LAK with a full core hole on r²SCAN geometries run on amorphous In-Zn oxide (In:Zn = 1:3), O atom (neighbours Zn at 1.88 Å (which has 4 O), Zn at 1.95 Å (4 O), Zn at 1.96 Å (4 O)), defect-free, quenched sample 5, 1 eV broadening, energy scale calibrated to ZnO's measured peak (remark: not checked against measurements; a learned potential made the glass) finished: maximum cross-section σ_max of the 1st of 3 O K-edge absorption peaks = 1.07 Mb, maximum cross-section σ_max of O K-edge absorption peak 2 of 3 = 0.46 Mb, σ_abs at the 3rd of 3 O K-edge peaks = 0.47 Mb
r²SCAN ΔSCF run on wurtzite AlN, Si dopant on an Al site adjacent to a Be dopant on an Al site, charge 0, atom: Si with 4 N at 1.74 to 1.80 Å, part of the defect (remark: such values missed their lab check; the frozen core may make Si's shifts 10 to 20% too large) finished: Si 2p core-level binding energy shift relative to substitutional Si on the Al site in charge state +1 = -0.68 eV, Si 2p initial-state CLS vs. Si_Al (q = +1) = -0.68 eV, Si 2p XPS shift due to final-state effects (referenced to silicon substituting for aluminum in the +1 charge state) = 0.00 eV
r²SCAN molecular dynamics run on surface obtained by adding 1.3 N atoms per nm² to bare Ru(0001), recoil ejection of N from the surface, outermost surface N, 3-fold coordinated to Ru, one run after a 6.583 eV kick straight out along the normal, lateral cell area 0.76 nm², 0 K finished: peak pull-back force F_max(N) = 5.79 eV/Å, upward shift of the nitrogen atom where the force is largest = 0.88 Å, off-normal flight angle at the point of N escape = 4 degrees, tangential kinetic energy of the nitrogen atom as it breaks free of the surface = 0.00 eV, substrate kinetic energy as the nitrogen atom escapes from the surface = 0.25 eV, max. displacement in the slab as the N gets clear = 0.15 Å
r2SCAN run on amorphous multicomponent oxide with In, Ga and Zn cations in a mole ratio of 1:4:1, Zn atom (neighbours O at 1.95, 1.99 and 2.07 Å; nearest metal Ga at 2.84 Å; 1.66 Å from the defect) at an O vacancy (charge +1; the missing O was bonded to 2 Ga and 1 Zn; nearest metals Ga at 1.7 Å, Zn at 1.7 Å, Ga at 2.9 Å, Ga at 3.1 Å and Ga at 3.3 Å) (remark: not checked against measurements; a learned potential made the glass; the isotropic part lacks core polarization; this form is never the stable one in HSE06) finished: a_iso(⁶⁷Zn) = 93.0 MHz, principal ⁶⁷Zn HFCC (smallest in magnitude) = 85.0 MHz, ⁶⁷Zn hyperfine coupling Ayy (intermediate-magnitude principal value) = 91.0 MHz, largest-magnitude principal component of the zinc-67 hyperfine interaction = 104 MHz
r²SCAN on HSE06 geometries run on 4H-SiC, Pd dopant on a Si site, 4H polytype, charge -1, spin 3/2, on the hexagonal site of Si, about C3v symmetry, nucleus: C with 3 Si at 1.84 Å and 1 Pd at 2.08 Å, 2.08 Å from the atom with the most spin, mean of 3 alike (remark: in a test radical the isotropic part was over 25% off the all-electron value) finished: A_iso(¹³C) = 18.7 MHz, ¹³C anisotropic hyperfine parameter b (A∥ = a + 2b) = 8.68 MHz
r2SCAN run on Zn substituting for Rh at the Σ5 (310)[001] symmetric tilt grain boundary in RhAl with the CsCl structure, solute on the Rh site 2.1 Å away from the interface plane, boundary area of 0.84 nm² per solute atom (remark: not checked against measurements) finished: energy of the segregated solute minus that of the solute on a substitutional site in bulk RhAl = -0.61 eV
PBEsol ΔSCF on r²SCAN+rVV10 geometries run on (OH + H)/Si(100)-(2×1) (one pair per dimer, all OH on one side of the row), C atom (in a molecule with no bond to the surface; bonded to N and 2 C; C-N 1.36 Å, C-C 1.39 to 1.41 Å) of intact adsorbed benzotriazole, adsorbed at a surface density of 0.85 × 10¹⁴ per cm² (remark: its lab check passed, but had no case like this; the surface is metastable, as it has a lower form) finished: C 1s core ionization energy (relative to the vacuum level of the surface with no adsorbate, calibrated using one experimental peak) = 291.27 eV
RPBE-D3//r²SCAN+rVV10 run on HBr on clean B3 (zinc-blende) ZnS(110), coverage 0.82 per nm², reacted: split into Br (on Zn) and H (on S), 1 Br-H bond opened (remark: the same calculation in r2SCAN+rVV10 missed its lab check; other products may be lower) finished: reactive adsorption energy from the gas (negative if exothermic) = -0.54 eV
PBE0-D3(BJ)/SMD//B3LYP-D4 run on aqueous-phase oxidation of SiH(SiH3)2-SiH3 (a model cluster for silicon) by HO2⁻ at the Si-Si bond, 2 extra explicit H2O, [etchant] = 1 M, multistep oxidation pathway (remark: this method missed its lab check) finished: free energy of the pre-reaction complex with respect to the isolated reactants at 25 °C = 33.9 kJ/mol, free energy of the Si–O bond-forming transition state TS1 relative to the isolated reactants at 25 °C = 38.9 kJ/mol, ΔG of the pre-cleavage intermediate measured from the separated reactants at 25 °C = 25.7 kJ/mol, ΔG‡ of TS2 for Si–O formation with Si–Si cleavage, O–O cleavage and H transfer at 25 °C, measured from the separated reactants = 50.3 kJ/mol, ΔG of the product complex vs. separated reactants (25 °C) = -458.2 kJ/mol
r2SCAN run on amorphous multicomponent oxide with In, Ga and Zn cations in a mole ratio of 2:3:1, O atom (bonded to 3 In and 1 Zn; 2.78 Å from the defect) at interstitial H (charge -1; as H on metal; nearest metals Ga at 1.7 Å, In at 1.9 Å, Ga at 2.8 Å, Ga at 3.0 Å and Ga at 3.0 Å) (remark: such values missed their lab check; a learned potential made the glass; usually not the lowest form at this charge) finished: ¹⁷O quadrupole coupling C_Q (eQV_zz/h) = 2.97 MHz, EFG tensor asymmetry = 0.85
rev-vdW-DF2 run on transition state of hydrogen in-diffusion at the Co–Si-terminated CoSi2(110) surface, 9.9 atoms of H per nm² adsorbed (8 per cell), weakest-bound atom between its most favourable site at most 2.15 Å below the surface and its most favourable site 2.15–4.3 Å below, the others remaining on the surface finished: frozen-host vibration frequency of the hydrogen atom for the softer of its two modes transverse to the path = 852 1/cm, vibrational wavenumber of H in the frozen host (upper of two modes normal to the path) = 1584 1/cm
RPBE run on Mo diffusion along the coincidence interface of Cu(111) with β-Si3N4(0001), matched at 9:1 surface cells, rotated by 0°, Si3N4 strained by -0.3% and -0.3% (remark: the same calculation in r2SCAN missed its lab check; an idealized interface) finished: activation enthalpy of diffusion in the [-101] direction, including any defect formation enthalpy = 1.70 eV, activation enthalpy of diffusion in the [1-21] direction, including any defect formation enthalpy = 1.70 eV, minimum activation energy over directions, referenced to bulk diffusion = -0.17 eV, activation energy of the triple product sδD_gb minus that of bulk diffusion (easiest direction) = -0.80 eV
r²SCAN molecular dynamics run on clean (100) surface of iron, recoil ejection of Fe from the surface, 0.65 nm² cell at 0 K, one run after an energy transfer of 5.865 eV knocks the outermost Fe outward along the normal, initially 9 Fe–Fe bonds to the surface finished: Fe kinetic energy perpendicular to the surface at 13.22 fs = 5.20 eV, Fe kinetic energy perpendicular to the surface at 24.24 fs = 4.23 eV, Fe kinetic energy perpendicular to the surface at 39.38 fs = 3.00 eV, Fe kinetic energy perpendicular to the surface at 54.33 fs = 2.13 eV, Fe kinetic energy perpendicular to the surface at 76.26 fs = 1.34 eV, Fe kinetic energy perpendicular to the surface at 103.95 fs = 0.84 eV
r2SCAN run on amorphous InGaZnO4 (cooled at 3 K/ps), H atom (of a hydroxyl; nearest O at 1.022 and 1.54 Å; its O has Ga at 1.90 Å (which has 4 O), Zn at 2.03 Å (4 O), Zn at 2.15 Å (5 O)) at interstitial H (charge -1; as a hydroxyl; nearest metals Ga at 2.3 Å, Zn at 2.4 Å, Zn at 2.5 Å, Zn at 2.6 Å and In at 2.6 Å) (remark: such values missed their lab check, which had only other elements; a learned potential made the glass; it may ionize in a larger cell; metals trap two of the electrons, and in HSE06 such forms are almost never as stable as charge +1) finished: C_Q (e²qQ/h) of ²H = 0.142 MHz, EFG tensor asymmetry = 0.14
LAK on r²SCAN geometries run on amorphous multicomponent oxide with In, Ga and Zn cations in a mole ratio of 3:1:1, In atom (bonded to 6 O; 3.37 Å from the defect) at interstitial H (charge -1; as H on metal; nearest metals Zn at 1.6 Å, In at 2.0 Å, In at 2.7 Å, Ga at 3.1 Å and In at 3.4 Å) (remark: such values missed their lab check, which had only other elements; a learned potential made the glass; usually not the lowest form at this charge) finished: ¹¹⁵In quadrupolar coupling constant C_Q = -185 MHz
ωB97M-V with measured sublimation enthalpies run on the reaction Ir(acac)3(g) + 3 chd(g) → Ir(s) + 7/2 C6H6(g) + 6 CH3CHO(g), acac: acetylacetonate, chd: 1,3-cyclohexadiene (remark: this method missed its lab check) finished: reaction enthalpy at 298 K = 0.31 eV
HSE06-D3(BJ)//r²SCAN+rVV10 run on otherwise clean germanium (001)-(2×1) surface, reaction H* + H* → H2(g) (recombinative desorption) at facing atoms of two dimer rows (Ge-H and Ge-H), 2.56 nm² surface cell (remark: r2SCAN+rVV10 missed its lab check on barriers) finished: energy barrier = 1.90 eV, barrier for the back reaction of the adsorbed products = 1.23 eV
r²SCAN with HSE06 band edges run on alpha-TeO2, Pt dopant on a Te site, Δμi = 0 for all elements, relative to the elemental phases (remark: not checked against measurements) finished: midgap formation energy = 2.86 eV, equilibrium charge state for a mid-gap Fermi level = -2 e
HSE06 run on c-BN, Mn dopant on a B site, spin magnetic moments of 1 and 2 μB in charge states +1 and 0, respectively, metastable in charge state 0 (remark: a lower electronic state was found; such values missed their lab check) finished: full width at half maximum of the emission band at 0 K for electron capture at charge +1 = 0.49 eV, full width at half maximum of the emission band at 0 K for hole capture at charge 0 = 0.54 eV
HSE06 on r²SCAN geometries run on InGaZnO4 (R3m) with P on 11.1% of the Ga sites (1.4×10²¹ cm⁻³), crystal with Ga and Zn in separate layers, periodic array of neutral dopants, at the undoped r2SCAN lattice, site symmetry m, no spin-orbit coupling (remark: not checked against measurements; another form is close in energy, and other methods may prefer it) finished: doped-to-undoped band velocity ratio at the Fermi surface, corrected for supercell band folding = 1.02, spectral weight of the unfolded band at the Fermi surface = 94 %, relative P weight in the band's Fermi-surface states = 1.8 %, replaced-atom character of the undoped band at the Fermi surface = 2.1 %
HSE06 on r²SCAN geometries run on Mo2C (space group Pbcn), Si migration by the interstitial mechanism, axes a < c < b (remark: not checked against measurements; a hybrid on so coarse a k-mesh is unreliable in a metal) finished: migration barrier Em (∥ [001]) = 1.44 eV
rev-vdW-DF2 run on Al(C2H5)3 on Al/Cu-terminated θ-CuAl2(101) (remark: some starts fell apart, so it may be short-lived) finished: smallest bond length between Al of the adsorbate and Cu of the surface = 2.43 Å, shortest bond from adsorbate Al to surface Al = 2.92 Å, smallest bond length between C of the adsorbate and Al of the surface = 2.08 Å, longest aluminum-carbon bond length in the adsorbate = 2.52 Å, longest carbon-carbon bond length in the adsorbate = 1.54 Å
HSE06-D3(BJ)//r²SCAN+rVV10 run on clean GaAs (110), reaction AsH3(g) → AsH2* + H* (dissociative adsorption; AsH2 goes to the Ga atom and H to the P atom) at two bonded surface atoms (bare Ga and bare P), 1.35 nm² surface cell (remark: not checked against measurements) finished: ΔE_ads before reaction (negative if bound) = -0.85 eV, overall reaction energy, from the separated reactants to the product = 0.09 eV, reaction energy at the most stable site found, from separated reactants to product = -1.29 eV
r2SCAN run on added Re atom in a-Ta50Si20N30, geometry-optimized from the largest cavities, site average (remark: this method missed its lab check; a learned potential made the glass; single hops understate the barrier to diffusion) finished: lowest single-hop migration barrier = 1.26 eV